formula, symmetry, case, theory, bond angle θ(Si-Cl-Si) [°]
diamond cubic elemental silicon, Fd-3m, "C at a substitutional site adjacent to interstitial Cl, charge +1, C1 symmetry, atom: the defect's Cl, with 2 Si as neighbours", r²SCAN, 138